Computed values

## rutile GeO2 (space group P42/mnm), F on O's site next to a vacancy of O, charge 0, spin 1/2, about C2v symmetry, nucleus: Ge with 4 O at 1.87 to 1.99 Å, with the most spin, mean of 2 alike
DD-PBE0 on HSE06 geometries results
remark: the isotropic part lacks core polarization
⁷³Ge Fermi contact hyperfine interaction: -838 MHz
⁷³Ge anisotropic hf coupling A_aniso (A∥ = A_iso + 2A_aniso): -4.44 MHz

## diamond-cubic Ge (space group Fd3̄m, No. 227), Ga_{Ge}–N_{Ge} center, at the measured lattice, charge -1, spin 1/2, about C3v symmetry, nucleus: Ge with 1 N at 2.08 Å and 3 Ge at 2.50 Å, with the most spin, mean of 3 alike
hybrid DFT (HSE06) results
remark: the cell is far too small for this state; sensitive to the k-mesh; the isotropic part lacks core polarization
⁷³Ge Fermi contact hyperfine interaction: -69.7 MHz
⁷³Ge anisotropic hf coupling A_aniso (A∥ = A_iso + 2A_aniso): -2.29 MHz